First-principles data

With r2SCAN+rVV10, we obtain for Ti(NMe2)4 adsorbed on bare amorphous InGaZnO4 (coverage 0.86 per nm², intact) (remark: one small patch, and a learned potential made the glass; at best metastable, as a reacted form is lower in r2SCAN+rVV10) a shortest bond from adsorbate N to surface Zn of 2.03 Å, a shortest bond from adsorbate Ti to surface O of 2.00 Å, a shortest bond from adsorbate N to surface Ga of 1.97 Å, a largest change in Ti-N bond length on adsorption of 0.286 Å, a largest change in C-N bond length on adsorption of 0.035 Å and a largest change in C-H bond length on adsorption of -0.013 Å.